Calculated properties

| formula | space group | system | method | calculated smallest valence-to-conduction band gap at the same k-point [eV] |
|---|---|---|---|---|
| Sc<sub>2</sub>PbS<sub>4</sub> | Pnma | under biaxial strain of +2.4% in the (001) plane | DFT (PBEsol) | 1.522 |
| α-Li<sub>3</sub>N | - | - | DFT-LDA | 1.499 |